DFT results

scalar-relativistic CCSD(T) gives a pair of neutral K and Y atoms in vacuum (lowest state found, E(AB) − E(A) − E(B)) (remark: not checked against measurements) a V(r = 0.4 Å) of 2604.4 eV, a V(r = 0.45 Å) of 1847.4 eV, a V(r = 0.5 Å) of 1351.8 eV, a V(r = 0.6 Å) of 789.1 eV, a V(r = 0.7 Å) of 496.9 eV and a V(r = 0.8 Å) of 322.6 eV.
PBE0-D3(BJ) predicts that gaseous TaF5(py) (py: pyridine) has a shortest Ta-F bond length (center to ligand) of 1.853 angstrom, a d_max(Ta-F), center to ligand of 1.883 angstrom, a d_Ta-N (central atom-ligand bond) of 2.300 angstrom, a q_IAO of the central Ta of 2.19 e and a Bader partial charge on the Ta centre of 3.26 e.
B2GP-PLYP-D3(BJ)//ωB97X-D3(BJ) gives the gas-phase ion-pair formation e⁻ + Ni(CO)2(thf) → Ni(CO)2⁻ + THF⁺ + e⁻ (thf: tetrahydrofuran) (remark: not checked against measurements; the double hybrid and the other functionals disagree; spin-contaminated) a thermochemical threshold at 0 K of 11.75 eV.
DFT-r2SCAN predicts that an O atom (bonded to 1 Ga and 3 Zn; 3.79 Å from the defect) at interstitial H (charge -1; as a hydroxyl; nearest metals Zn at 2.4 Å, Zn at 2.5 Å, Ga at 2.8 Å, Ga at 2.9 Å and Zn at 2.9 Å) in amorphous InGaZnO_x (In/Ga/Zn molar ratio 1/3/6) (remark: not checked against measurements; a learned potential made the glass; it may ionize in a larger cell; metals trap two of the electrons, and in HSE06 such forms are almost never as stable as charge +1; without the cell's charged background, about 0.2 eV higher per unit of positive charge; with the core hole its sign may differ) has an initial-state contribution to the O 1s binding energy shift from the average over O atoms in the defect-free film of 0.28 eV and a change in the atom's initial-state O 1s binding energy on introducing the defect of 0.08 eV.
RPBE//rev-vdW-DF2 gives SiHCl₂(ads) → SiCl₂(ads) + H(ads) on the Rh(211) surface (remark: not checked against measurements) a ΔE of reaction with adsorbates at infinite separation of -0.75 eV.
DFT-HSE06 predicts that Cuᵢ in beta-Ga₂O₃ has a nearest-neighbour Cu–O distance, charge state +3 of 1.83 angstrom, a nearest-neighbour Cu–O distance, charge state +2 of 1.78 angstrom and a nearest-neighbour Cu–O distance, charge state +1 of 1.80 angstrom.
r²SCAN+rVV10 predicts that Y_Mo in 2H-MoSe₂ in #194 (remark: this charge state isn't settled) has a Q_Bader(Y), q = 0 of 1.71 e and a Q_Bader(Y), q = -1 of 1.70 e.
HSE06-D3(BJ)//r²SCAN+rVV10 with a ωB97M-V cluster correction gives the reaction GeH3SiH3(g) → GeH2SiH3* + H* (dissociative adsorption) at two bonded surface atoms (bare Si and bare Si) on otherwise H-terminated Si(110) (simulation cell of area 1.25 nm²) (remark: not checked against measurements) a reactant E_ad (negative for exothermic adsorption) of -0.60 eV and a reaction energy ΔE_r with respect to the isolated reactants of -2.65 eV.
a collision-limit estimate on ωB97M-V//PBE0-D3(BJ) predicts that the gas-phase reaction GaCl(NH2)2 → Ga(NH2)2 + Cl (remark: not checked against measurements) has an upper limit of log10 k∞ (k∞ in s⁻¹) at 200 °C of -32.5, an upper limit of log10 k∞ (k∞ in s⁻¹) at 300 °C of -23.9 and an upper limit of log10 k∞ (k∞ in s⁻¹) at 400 °C of -17.9.
r²SCAN+rVV10 predicts that W on Se's site beside a vacancy of Se across the layer in free-standing monolayer 2H-WSe₂ (remark: not checked against measurements) has an E_bind (neutral defects, > 0 is attractive) of 0.75 eV.
r²SCAN+rVV10 gives the reaction HfCl4 → HfCl3* + Cl* on clean (001) surface of C54-type TiSi₂ (supercell area of 1.57 nm²) (remark: this method missed its lab check on barriers; an unconfirmed saddle; other bonds change too; the saddle may be that of another motion; the slab has a lower form) an activation energy from the adsorbed state of 0.12 eV and an E_TS relative to the separated reactants of -3.40 eV.
PBE0-D3(BJ) gives gaseous CH2NH a static dipole moment of 2.01 D, a HOMO energy level of -7.82 eV, a calculated HOMO-LUMO gap of 7.21 eV, a zero-point vibration energy of 105.2 kJ/mol and a standard absolute entropy, 298 K of 227 J/(mol K).
scalar-relativistic r²SCAN gives a pair of neutral Ne and K atoms in vacuum (different orbitals for different spins, lowest state found) a net number of unpaired electrons at 0.4 Å of 3, a net number of unpaired electrons at 0.45 Å of 3, a net number of unpaired electrons at 0.6 Å of 1, a net number of unpaired electrons at 0.7 Å of 1, a net number of unpaired electrons at 0.8 Å of 1 and a net number of unpaired electrons at 0.9 Å of 1.
a collision-limit estimate on r²SCAN-D4//PBE0-D3(BJ) gives the gas-phase reaction TaI2 → TaI + I (remark: not checked against measurements; a ground state's spin is unsure; spin-orbit coupling is treated only roughly) an upper limit of log10 k∞ (k∞ in s⁻¹) at 200 °C of -27.1, an upper limit of log10 k∞ (k∞ in s⁻¹) at 300 °C of -19.5 and an upper limit of log10 k∞ (k∞ in s⁻¹) at 400 °C of -14.2.
harmonic transition-state theory on RPBE//rev-vdW-DF2 gives CH₃CH₂CH₂C(ads) → CH₃CH₂CHC(ads) + H(ads) on the Ir(111) surface a log10 k_f(200 °C) in s⁻¹ of 3.5, a log10 k_f(300 °C) in s⁻¹ of 5.1, a log10 k_f(400 °C) in s⁻¹ of 6.3 and a lg(k_rev/s⁻¹) at 300 °C, site-normalised, unit coverages of 7.1.
r²SCAN+rVV10 gives an isolated slab with 6 metal-atom layers built from bulk antipolar Pbca Hf₀.₅Zr₀.₅O₂ in the (010) orientation (hkl relative to a 10.0 Å × 5.2 Å × 5.1 Å cell, alternating Hf and Zr cation planes, unpassivated) (remark: not checked against measurements) a surface energy per unit area (mean of both faces) of 2.1 J/m^2, a ΔE vs. bulk monoclinic (P21/c) of 573.3 meV per cation, a parent-crystal ΔE vs. bulk monoclinic (P21/c) of 21.6 meV per cation and an absolute value of the vacuum-level discontinuity across the film of 0.90 eV.
r²SCAN on r²SCAN+rVV10 geometries predicts that an N atom (in C6H6N; bonded to H and C, and to Si of the surface) of the adsorbed product of the step OH* + aniline → NHPh* + H2O on amorphous SiO₂ with a surface OH density of 4.1 nm⁻² (surface coverage 0.69 nm⁻²) (remark: one small patch, and a learned potential made the glass; the surface is metastable, as it has a lower form; the product may have lower forms) has a Bader effective charge of nitrogen in the ground state of -1.63 e, a Bader charge on core-ionised N, counting the hole's positive charge of -1.38 e and a number of electrons gained by the adsorbate on core-hole formation from Bader analysis, which overestimates the charge transfer of 0.16.
rev-vdW-DF2 predicts that the reaction CCHC* → CHC* + C* on Ru(0001) precovered with 3.9 CN per nm² (1.02 nm² cell) has a breaking C–C bond length in the transition state of 2.14 angstrom, a rigid-slab imaginary frequency at the first-order saddle point, given as a positive number of 298 cm-1, a transition-state net Bader charge of the adsorbate of -0.92 e and a ΔE_ZPE‡ for the forward reaction of -0.08 eV.
optB86b-vdW predicts that a GaSe-type GaTe monolayer on a polar α-In₂Se₃ monolayer (1×1 on 1×1 cells, the polar layer strained to fit, the polar layer's dipole away from GaSe-type GaTe, which lies on its sixfold side) (remark: not checked against measurements) has an E_VBM − E_vac (top side) of -5.286 eV and a conduction band edge E_c relative to the vacuum level on the upper side of -5.099 eV.
ωB97M-V/C-PCM//B3LYP-D4 gives the aqueous reaction H2O + [BF2(OH)(OSiH3)]⁻ → [BF2(OH)2]⁻ + SiH3(OH) (undissociated molecules at 1 mol/L in pure water, no explicit solvent) (remark: checked against only a few measurements) a Gibbs free energy change for the reaction at 25 °C of 9.2 kJ/mol.
HSE06 on r²SCAN geometries gives an O atom (bonded to 1 In, 1 Ga and 2 Zn; 3.66 Å from the defect) at interstitial H (charge -1; as H on metal; nearest metals Ga at 1.5 Å, Zn at 1.7 Å, Ga at 2.9 Å, Ga at 3.3 Å and Ga at 3.4 Å) in amorphous InGaZnO_x (In/Ga/Zn molar ratio 1/4/1) (remark: such values missed their lab check; a learned potential made the glass; usually not the lowest form at this charge) a ¹⁷O quadrupole coupling C_Q (eQV_zz/h) of -3.21 MHz.
LAK on r²SCAN geometries gives a Zn atom (bonded to 4 O; to 5 O without the defect; 2.65 Å from the defect) at an O vacancy holding two H (charge +2; as one H on metal and a hydroxyl; the missing O was bonded to 2 In, 1 Ga and 1 Zn; nearest metals In at 1.6 Å, Ga at 2.4 Å, In at 2.5 Å, Zn at 2.8 Å and In at 3.7 Å) in amorphous InGaZnO_x (In/Ga/Zn molar ratio 4/1/1) (remark: such values missed their lab check; a learned potential made the glass) a zinc-67 quadrupolar coupling C_Q of 30.0 MHz.
DFT-r2SCAN gives Bᵢ in baddeleyite-type HfO₂ (charge +3, C1 symmetry, local vibrational mode: the 3rd highest of 3, mostly of atoms other than the defect's B) (remark: its lab check passed, but had no case like this; the structure may be metastable in r2SCAN; may lie within the host's longitudinal optical band) a ν_harm of 859 cm-1, a harmonic vibrational frequency with the defect's ¹¹B replaced by ¹⁰B of 861 cm-1 and an ω_harm (¹⁶O→¹⁸O, one O at 1.49 Å from defect B) of 840 cm-1.
B2GP-PLYP-D3(BJ)//ωB97X-D3(BJ) gives the electron-attachment-induced fragmentation of vapor-phase ZnCl(NSi₂H₆) into Zn(NSi₂H₆)⁻ and neutral Cl (remark: not checked against measurements) a thermochemical threshold at 0 K of 2.42 eV.